First-principles data

Crystal	Space group	Case	Method	Remark	Result
slab of Pca2_1 Hf0.5Zr0.5O2(001) in contact on both sides with the Si face of short-circuited CoSi2(001) electrodes	-	8 cation planes thick, ordered alloy, fluorite-type CoSi2 strained to fit the film, abrupt single-domain model, polarization counted from cubic fluorite, with 1/2 O removed for each outermost cation at its top interface	PBEsol on r2SCAN+rVV10 geometries	not checked against measurements; the electrode is strained by up to 5.1%; such voltages were far off in lab checks, mostly with the wrong sign	built-in voltage Vbi (top minus bottom electron barrier, D = 0) -0.01 V
ZnO in the P63mc structure containing 5.9×10²⁰ phosphorus impurities per cubic centimeter on 1.39% of the zinc lattice positions	-	periodic doping, neutral charge state, lattice vectors held at pristine r2SCAN values, 3m symmetry at the dopant	r²SCAN	not checked against measurements	change in the Fermi level's height above the CBM on including SOC (rigid bands of the undoped host filled with as many electrons) 0.000 eV
uncovered Ru(0001) surface	-	reaction WF6 → WF5* + F* (dissociative adsorption), 1.01 nm² surface cell	rev-vdW-DF2//r2SCAN+rVV10	r2SCAN+rVV10 missed its lab check on barriers; a higher saddle may lie on the way; the saddle covers only a later part of the step; the saddle covers only part of the step	Ea,rev 0.23 eV
encounter complex of Al(CH3)2Cl and CH3C(O)OH in the gas-phase protolysis yielding Al(CH3C(O)O)(CH3)Cl and CH4	-	S = 0	ωB97X-D3(BJ)	-	H–C distance (bond formed in the reaction) 4.12 Å; H–C Mayer BO (bond made in the reaction) 0.00
4H-SiC	-	defect pair of a beryllium atom occupying a silicon lattice site and a vanadium atom occupying a silicon lattice site, 4H polytype, charge 0, spin 1/2, on the hexagonal site of Si and the quasi-cubic site of Si, about C1 symmetry, nucleus: V with 4 C at 1.85 to 1.97 Å, part of the defect, 4.45 Å from the atom with the most spin	PBEsol on HSE06 geometries	-	spin density integrated over the atom's Voronoi cell 0.012 electrons
AlN (P63mc) with O on 1.39% of the N sites (6.7×10²⁰ cm⁻³)	-	periodic array of neutral dopants, at the undoped r2SCAN lattice, no spin-orbit coupling	r²SCAN	not checked against measurements	impurity potential seen by electrons 0.50 eV from EC at a crystal momentum transfer of 0.42 Å⁻¹ (rms matrix element × V_cell) 250 eV Å³
diamond cubic Si	Fd-3m	Bi on Si's site next to interstitial N, in its lowest form at each charge	HSE06	-	hydrostatic strain-induced shift in formation energy for charge state q = 0 at ΔV/V = -1.5% 212 meV; hydrostatic strain-induced shift in formation energy for charge state q = 0 at ΔV/V = +1.5% -208 meV; formation energy shift for q = 0 under -2% in-plane biaxial strain on (001), energetically preferred orientation 234 meV; formation energy shift for q = 0 under +2% in-plane biaxial strain on (001), energetically preferred orientation -418 meV; change in defect formation energy at -1% strain under uniaxial stress along [110] for charge state 0, most favorable orientation 24 meV; change in defect formation energy at +1% strain under uniaxial stress along [110] for charge state 0, most favorable orientation -142 meV
cubic Rh	Fm-3m	N adatom on the (111) surface, stepped (332) slab, no reconstruction, step type: B (close-packed, triangular microfacet), terrace width: 12.3 Å, coverage: 1 N per 8.0 Å of step, site: fcc hollow at step, N–Rh bonds: 2 terrace + 1 step foot	PBEsol	not checked against measurements; on a coarse k-mesh; may be a saddle	site energy referenced to the most favourable position at the step 0.46 eV
reactant complex of the gas-phase abstraction Ni(dmap)2 + CH3 → Ni(CH3N(CH3)CH2C(CH3)O)(dmap) + CH4	-	doublet; dmap: 1-dimethylamino-2-propoxide	ωB97X-D3(BJ)	-	C-H bond length (bond that breaks during the reaction) 1.11 Å; Mayer bond order of the C–H bond broken in the reaction 0.89; C–H distance (bond formed in the reaction) 3.00 Å; C–H Mayer BO (bond made in the reaction) 0.00
gaseous methylhydrazine (MeNHNH2)	-	N atom (bonded to 2 H and N), free molecule	CCSD(T) with a fixed core hole on r2SCAN+rVV10 geometries	-	N 1s CLS relative to N coordinated to 3 H in an isolated NH3 molecule 0.24 eV
a-InGaO (In:Ga = 1:1)	-	O atom (bonded to 2 In and 1 Ga at 1.85 to 2.09 Å), defect-free, melt-quenched sample 8	LAK on r2SCAN geometries	such values missed their lab check; a learned potential made the glass	¹⁷O C_Q 4.62 MHz
a Si dangling bond (backed by two O and one Si) near the interface of SiO2 on Si(111)	-	1.4 Å into the amorphous SiO2 from interface 1, total charge 0, reaction: Si-H + H2O → Si-OH + H2	HISS + transition-state theory with a kT/h prefactor	one path at one site in one model; not checked against measurements	lg(kf/s⁻¹), ZPE-corrected, at 125 °C -7.6; lg(kf/s⁻¹), ZPE-corrected, at 400 °C 1.0; zero-point-corrected log10 of the reverse reaction rate in s⁻¹ at 125 °C -16.0; zero-point-corrected log10 of the reverse reaction rate in s⁻¹ at 400 °C -4.0
aqueous cleavage of the Ge-Ge bond of Ge(OGeH3)3-GeH3 (a cluster model of germanium under its native oxide) by HF2⁻	-	with 3 extra explicit water molecules and 1 M etchant, via an associative route	PBE0-D3(BJ)/SMD//B3LYP-D4	this method missed its lab check	G_rel of the reactant complex (RC) at 25 °C, with the infinitely separated reactants set to zero 18.6 kJ/mol; first transition-state free energy referenced to the reactants at infinite separation (germanium–fluorine bond formation, 25 °C) 60.4 kJ/mol; free-energy difference at 25 °C (first intermediate, an adduct, minus separated reactants) 39.7 kJ/mol; relative Gibbs energy ΔG of INT2 (bond cleaved, incoming group bound to the central atom, 25 °C, separated reactants as zero) 132.7 kJ/mol; relative Gibbs energy of the third transition state (hydrogen transfer, 25 °C, separated reactants = 0) 132.1 kJ/mol; relative Gibbs energy of the post-reaction complex (25 °C, separated reactants as zero) 16.6 kJ/mol
sinoite (Si2N2O)	-	defect pair of a carbon atom occupying a nitrogen lattice site and a phosphorus atom occupying a silicon lattice site, energetically preferred configuration in each charge state	DD-r2SCAN	not checked against measurements	lowest principal elastic dipole moment at charge 0 (positive sign: defect expands the lattice) -4.4 eV; middle principal value of the elastic dipole tensor Pij at q = 0 (positive = expands the crystal) -0.2 eV; elastic dipole tensor, max. principal value (q = 0, > 0 for expansion) 1.6 eV
α-quartz SiO2	-	defect pair of a carbon atom occupying an oxygen lattice site and a copper interstitial defect, charge +2, spin 1/2, about C1 symmetry, nucleus: Cu with 2 O at 1.86 to 1.89 Å and 1 C at 2.11 Å, part of the defect, 2.11 Å from the atom with the most spin	r2SCAN on HSE06 geometries	may be spin-contaminated	spin density integrated over the atom's Voronoi cell -0.124 electrons
amorphous In-Ga-Zn oxide (In:Ga:Zn = 1:1:2)	-	O atom (bonded to 2 In, 1 Ga and 1 Zn; 3.30 Å from the defect) at an O vacancy holding one H (charge +1; as H on metal; the missing O was bonded to 1 In and 2 Zn; nearest metals Zn at 1.9 Å, Zn at 1.9 Å, In at 2.8 Å, Ga at 3.2 Å and Ga at 3.4 Å)	LAK on r2SCAN geometries	such values missed their lab check; a learned potential made the glass	¹⁷O C_Q -2.35 MHz